Calculated properties

* step CH3OH* → CH3O* + H* on hfac-precovered Rh(211) (1.7 hfac/nm²), 1.78 nm² cell, hfac: hexafluoroacetylacetonate: rev-vdW-DF2 (remark: the layer has a lower arrangement that the search missed; the search may have missed a lower arrangement of the layer) oxygen-hydrogen distance in the activated complex (bond being broken) 1.40 Å, rigid-slab imaginary frequency at the first-order saddle point, given as a positive number 943 1/cm, net QTAIM charge on the adsorbate in the transition state -0.15 e, zero-point energy correction to the forward activation energy -0.23 eV
* thermal ALD cycle CoCl2 → purge → SiH3Cl → purge for CoSi2 on the Co/Si-terminated (110) surface of CoSi2, doses: 10 Pa for 2 s then 100 Pa for 10 s, with 5 s purges: a mean-field microkinetic model on rev-vdW-DF2 (worse than guessing on published processes) (remark: this model missed its lab check; growth may be false or begin too cold, as the functionals may put it too far downhill; growth from the precursor alone may be false; some by-products' volatility is assumed; saturation is unsure, as dense layers rebuild the surface; self-limited growth; the amount may depend on the film's assumed reach; growth may be false, as a reactant would probably just condense) net Co growth per cycle at 100 °C 24 atoms/nm², net Si growth per cycle at 100 °C 47 atoms/nm²
* Ge-I, Ti interstitial defect (Ti_i), at the measured lattice, charge +1, spin 3/2, about Td symmetry, nucleus: Ge with 4 Ge at 2.43 to 2.52 Å and 1 Ti at 2.57 Å, 2.57 Å from the atom with the most spin, mean of 4 alike: r²SCAN on HSE06 geometries (remark: the isotropic part lacks core polarization) isotropic ⁷³Ge hyperfine constant 3.19 MHz, uniaxial part (A∥ − A_iso)/2 of the Ge-73 hyperfine tensor -0.35 MHz
* rutile SnO2, In on the Sn site (In_Sn), charge 0, spin 1/2, about Cs symmetry, nucleus: Sn with 6 O at 2.01 to 2.17 Å, 2.17 Å from the atom with the most spin: r²SCAN on HSE06 geometries (remark: the isotropic part lacks core polarization) a_iso(¹¹⁹Sn) 120 MHz, ¹¹⁹Sn dipolar hyperfine coupling T (A∥ = a_iso + 2T) 4.74 MHz